Computed values

Q: What does rev-vdW-DF2 give for HCO adsorbed on Ir(111) precovered with 1.9 (MeCp) per nm² (1.61 nm² cell)?
A: The q_ads (Bader) is -0.35 e, the Δφ on adsorption is -0.06 eV and the highest harmonic wavenumber of the adsorbate is 2844 cm⁻¹.

Task: estimate the rev-vdW-DF2 result for CHC on N-terminated ε-TaN(10-11).
Answer: q_ads (Bader) -1.50 e, adsorption-induced work function shift Δφ for a surface area of 1.12 nm² per adsorbate 0.10 eV and highest harmonic wavenumber of the adsorbate 2864 cm⁻¹

Task: estimate the r2SCAN+rVV10 result for NEt3 adsorbed on amorphous SiO2 with 2.1 OSiMe3 and 2.1 OH per nm² (associative (non-dissociative) adsorption at 0.69 nm⁻²) (remark: one small patch, and a learned potential made the glass; the surface is metastable, as it has a lower form).
Answer: adsorbate net charge from Bader analysis 0.01 e and adsorption-induced vacuum level shift 0.14 eV

Task: estimate the r2SCAN+rVV10 result for hydroxylated α-Al2O3(0001) (15.3 bridging OH per nm²) with adsorbed H2Se (associative (non-dissociative) adsorption at 0.73 nm⁻²).
Answer: adsorbate net charge from Bader analysis -0.05 e and adsorption-induced vacuum level shift 0.37 eV

Task: estimate the rev-vdW-DF2 result for CH2N on Al-terminated Al3Ta(110).
Answer: q_ads (Bader) -1.64 e, adsorption-induced work function shift Δφ for a surface area of 1.4 nm² per adsorbate -0.14 eV and highest harmonic wavenumber of the adsorbate 3009 cm⁻¹

Q: What does rev-vdW-DF2 give for AlH(CH2CHCH2) adsorbed on Al/Rh-terminated RhAl(110)?
A: The q_ads (Bader) is 0.86 e, the adsorption-induced work function shift Δφ for a surface area of 1.01 nm² per adsorbate is -0.53 eV and the highest harmonic wavenumber of the adsorbate is 3132 cm⁻¹.

Q: What does rev-vdW-DF2 give for CH2CNHCH adsorbed on the Co/Si termination of CoSi(100)?
A: The q_ads (Bader) is -0.88 e, the adsorption-induced work function shift Δφ for a surface area of 1.17 nm² per adsorbate is -0.65 eV and the highest harmonic wavenumber of the adsorbate is 3385 cm⁻¹.

Q: What does rev-vdW-DF2 give for Mo(OH)N adsorbed on Mo/N-terminated β-Mo2N(001)?
A: The q_ads (Bader) is -0.78 e, the adsorption-induced work function shift Δφ for a surface area of 1.08 nm² per adsorbate is 0.03 eV and the highest harmonic wavenumber of the adsorbate is 3698 cm⁻¹.

Q: What does rev-vdW-DF2 give for SiBr2N(CH3)2 adsorbed on Si-terminated C49-TiSi2(021) (axes a < c < b) (remark: some starts fell apart, so it may be short-lived)?
A: The q_ads (Bader) is -0.63 e, the adsorption-induced work function shift Δφ for a surface area of 1.36 nm² per adsorbate is -0.38 eV and the highest harmonic wavenumber of the adsorbate is 3032 cm⁻¹.

Q: What does rev-vdW-DF2 give for the cyclo[C(C)CHCHCHCH] surface species on rhodium (211)?
A: The q_ads (Bader) is -0.44 e, the adsorption-induced work function shift Δφ for a surface area of 1.07 nm² per adsorbate is -0.62 eV and the highest harmonic wavenumber of the adsorbate is 3131 cm⁻¹.

Q: What does r2SCAN+rVV10 give for aniline adsorbed on Co(0001), with a full layer of H in fcc hollows (associative (non-dissociative) adsorption at 1.19 nm⁻²)?
A: The adsorbate net charge from Bader analysis is 0.06 e, the ΔΦ is -0.03 eV and the modulus of the adsorbate's Hirshfeld-projected spin magnetic moment is 0.01 μ_B.

Q: What does r2SCAN+rVV10 give for O2 adsorbed on Ge(100)-(2×1), with one H on each dimer atom (coverage 0.78 per nm², intact) (remark: at best metastable, as a reacted form is lower in r2SCAN+rVV10; a bond of the surface opens)?
A: The adsorbate net charge from Bader analysis is -1.31 e, the adsorption-induced vacuum level shift is 0.21 eV and the modulus of the adsorbate's Hirshfeld-projected spin magnetic moment is 0.00 μ_B.

Q: What does r2SCAN+rVV10 give for NH3/a-HfO2 (6.7 F nm⁻²) (associative (non-dissociative) adsorption at 0.84 nm⁻²) (remark: one small patch, and a learned potential made the glass; the surface is metastable, as it has a lower form; a bond of the surface opens)?
A: The adsorbate net charge from Bader analysis is 0.12 e and the adsorption-induced vacuum level shift is -0.64 eV.

Q: What does r2SCAN+rVV10 give for pyridine adsorbed on bare GaAs(110) (associative (non-dissociative) adsorption at 0.74 nm⁻²)?
A: The adsorbate net charge from Bader analysis is 0.07 e and the adsorption-induced vacuum level shift is -1.05 eV.

Task: estimate the rev-vdW-DF2 result for CH3C(CH)N on Si-terminated CoSi2(111).
Answer: q_ads (Bader) -1.67 e, adsorption-induced work function shift Δφ for a surface area of 1.12 nm² per adsorbate -0.56 eV and highest harmonic wavenumber of the adsorbate 3082 cm⁻¹

Q: What does r2SCAN+rVV10 give for SiH3(NEt2) adsorbed on TiN(111), with a full layer of NH in the places of the next N (associative (non-dissociative) adsorption at 1.08 nm⁻²) (remark: an idealized termination)?
A: The adsorbate net charge from Bader analysis is 0.01 e and the ΔΦ is -0.06 eV.

Q: What does r2SCAN+rVV10 give for TaCl5 adsorbed on Ru(0001) precovered with 1 ML H in fcc hollows (associative (non-dissociative) adsorption at 0.99 nm⁻²)?
A: The adsorbate net charge from Bader analysis is -0.06 e and the ΔΦ is -0.21 eV.

Q: What does rev-vdW-DF2 give for atomic Si adsorbed on Ni-terminated δ-Ni2Si(100) (axes b < a < c) (remark: the surface itself rearranges)?
A: The q_ads (Bader) is 0.18 e, the adsorption-induced work function shift Δφ for a surface area of 1.05 nm² per adsorbate is 0.07 eV and the highest harmonic wavenumber of the adsorbate is 318 cm⁻¹.

Task: estimate the rev-vdW-DF2 result for the CH3NHCHC/Ni(111) adsorption system.
Answer: q_ads (Bader) -0.40 e, adsorption-induced work function shift Δφ for a surface area of 0.85 nm² per adsorbate -1.15 eV and highest harmonic wavenumber of the adsorbate 3311 cm⁻¹

Q: What does rev-vdW-DF2 give for W(CH3NCH2) on tetragonal WSi2(112) with Si termination?
A: The q_ads (Bader) is -0.44 e, the adsorption-induced work function shift Δφ for a surface area of 1.24 nm² per adsorbate is -0.58 eV and the highest harmonic wavenumber of the adsorbate is 2978 cm⁻¹.

Task: estimate the rev-vdW-DF2 result for SiI2CH2CHCH2 adsorbate on PtSi(011) with Si termination, indexed with axes b < a < c.
Answer: q_ads (Bader) -0.94 e, adsorption-induced work function shift Δφ for a surface area of 1.58 nm² per adsorbate -0.56 eV and highest harmonic wavenumber of the adsorbate 2980 cm⁻¹

Task: estimate the r2SCAN+rVV10 result for GaEt3 adsorbed on Si(100)-(2×1), with one OH and one H on each dimer, and every OH on the same side of the row (coverage 0.85 per nm², intact).
Answer: adsorbate net charge from Bader analysis -0.04 e and adsorption-induced vacuum level shift 0.38 eV

Task: estimate the r2SCAN+rVV10 result for acetylacetone (enol) adsorbed on a free monolayer of h-BN (associative (non-dissociative) adsorption at 0.74 nm⁻²).
Answer: adsorbate net charge from Bader analysis 0.00 e and adsorption-induced vacuum level shift -0.18 eV

Task: estimate the r2SCAN+rVV10 result for HNMe2 adsorbed on hydroxylated rutile SnO2(110), with 4.7 terminal OH and 4.7 bridging OH per nm² (associative (non-dissociative) adsorption at 0.78 nm⁻²).
Answer: adsorbate net charge from Bader analysis 0.08 e and adsorption-induced vacuum level shift -0.37 eV